Computed values

crystal  symmetry  case  theory  remark  A_iso(¹⁷⁷Hf) [MHz]  ¹⁷⁷Hf dipolar HFC A_dip (A∥ = A_iso + 2A_dip) [MHz]
monoclinic HfO2  P21/c  vacancy of O next to a vacancy of O, charge -1, spin 1/2, on the O site with 4 Hf at a mean 2.20 Å and the O site with 4 Hf at a mean 2.20 Å, about Ci symmetry, nucleus: Hf with 6 O at 2.05 to 2.26 Å, 3.42 Å from the atom with the most spin, mean of 2 alike  r2SCAN on HSE06 geometries  hardly checked against measurements for such a metal; the orbital term is left out, and may be large; the isotropic part lacks core polarization  3.91  1.11